First-principles data

Compound	Symmetry	System	Theory	Result	measured
CsK2YNb2O8	P-3	-	r2SCAN	density 3.96 g/cm³; energy above competing phases 7 meV/atom; cohesive energy 5.86 eV/atom	-
Ca4PbTi3O12	P21	-	r2SCAN	density 4.95 g/cm³; energy above competing phases 25 meV/atom; cohesive energy 6.02 eV/atom	-
CrB2	R-3m, #166	-	r2SCAN	density 5.26 g/cm³; energy above competing phases 13 meV/atom; cohesive energy 5.63 eV/atom; states at Fermi level 0.33 per eV per atom	CrB2 (P6/mmm): density = 5.22 g/cm³ (pycnometry)
Ba3ReN4Br	Pnma, #62	-	r²SCAN+rVV10	density 6.19 g/cm³; energy above competing phases -93 meV/atom; cohesive energy 5.23 eV/atom	-
Fe2Co3B2	I41/amd, #141	-	r2SCAN	density 7.68 g/cm³; energy above competing phases 152 meV/atom; cohesive energy 5.23 eV/atom; states at Fermi level 0.64 per eV per atom	-
Cu2Mg11S12	P-3m1	-	r2SCAN	density 2.98 g/cm³; energy above competing phases 39 meV/atom; cohesive energy 3.95 eV/atom	-
Zr4InSi4	Immm, #71	-	r2SCAN	density 5.97 g/cm³; energy above competing phases 155 meV/atom; cohesive energy 5.59 eV/atom; states at Fermi level 0.63 per eV per atom	-
TlPbBiMg3In2O12	R3, #146	-	r2SCAN	density 7.53 g/cm³; energy above competing phases 11 meV/atom; cohesive energy 4.32 eV/atom	-
Zr4W2GaB10	P-6m2, #187	-	r2SCAN	density 8.35 g/cm³; cohesive energy 6.87 eV/atom; states at Fermi level 0.23 per eV per atom	-
SrSc6Bi3	P4mm, #99	-	r2SCAN	density 5.77 g/cm³; energy above competing phases 165 meV/atom; cohesive energy 3.76 eV/atom; states at Fermi level 0.58 per eV per atom	-
BiGaGe10O24	Cmm2, #35	-	r2SCAN	density 6.60 g/cm³; energy above competing phases 37 meV/atom; cohesive energy 4.84 eV/atom	-
Ca4Ag4Bi2O9	P-3	no spin	r2SCAN	density 6.31 g/cm³; cohesive energy 4.32 eV/atom; states at Fermi level 0.106 per eV per atom	-
Sc2Mg2N	P-3m1, #164	-	vdW-DF-cx	density 2.74 g/cm³; energy above competing phases 23 meV/atom; states at Fermi level 0.83 per eV per atom	-
Lu2Hf4Ga3N3	Cmcm, #63	-	r2SCAN	density 11.33 g/cm³; energy above competing phases 73 meV/atom; cohesive energy 6.01 eV/atom; states at Fermi level 0.30 per eV per atom	-
BiGaGe7O18	P-421m, #113	-	r2SCAN	density 6.71 g/cm³; energy above competing phases 49 meV/atom; cohesive energy 4.78 eV/atom	-
Na7CuTe2O10	P-1	-	r2SCAN	density 4.34 g/cm³; energy above competing phases 44 meV/atom; cohesive energy 3.79 eV/atom	-
Ti2Ge	P-62m	-	r2SCAN	density 5.74 g/cm³; energy above competing phases -4 meV/atom; cohesive energy 5.09 eV/atom; states at Fermi level 0.54 per eV per atom	-
BiMg9In15Sn7N32	Cm, #8	-	r2SCAN	density 6.04 g/cm³; energy above competing phases 31 meV/atom; cohesive energy 3.87 eV/atom	-
TaVCr	P4122	-	PBEsol	density 11.21 g/cm³; energy above competing phases -17 meV/atom; states at Fermi level 0.48 per eV per atom	-
Ta4Ni3Si2	P-62m, #189	-	r2SCAN	density 12.37 g/cm³; cohesive energy 6.45 eV/atom; states at Fermi level 0.604 per eV per atom	-
ScTc2SiC	Cmcm, #63	-	r2SCAN	density 6.67 g/cm³; energy above competing phases 46 meV/atom; cohesive energy 6.30 eV/atom; states at Fermi level 0.58 per eV per atom	-
TiW2B6	R-3m, #166	-	r2SCAN	density 9.96 g/cm³; cohesive energy 7.03 eV/atom; states at Fermi level 0.258 per eV per atom	-
Th3GeO4	R-3m, #166	-	r2SCAN	density 9.65 g/cm³; energy above competing phases 94 meV/atom; cohesive energy 7.41 eV/atom	-
La4Au2O9	P-421c, #114	-	r2SCAN	density 7.68 g/cm³; energy above competing phases 41 meV/atom; cohesive energy 5.81 eV/atom	-